Simulation summary

Within r2SCAN, the N dopant at the O site of amorphous In-Zn-O with cation ratio In:Zn = 1:2 (charge 0, with N bonded to Zn at 1.95 Å, In at 2.19 Å, In at 2.21 Å, Zn at 2.41 Å) (remark: a learned potential made the glass) is found to have a QTAIM charge of that N atom of -1.15 e.

N on O's site in amorphous Ga-Zn oxide (Ga:Zn = 2:1) (charge 0, with N bonded to Ga at 1.88 Å, Ga at 1.90 Å, Ga at 1.92 Å) was studied in r2SCAN (remark: a learned potential made the glass), where its QTAIM charge of that N atom equals -1.20 e.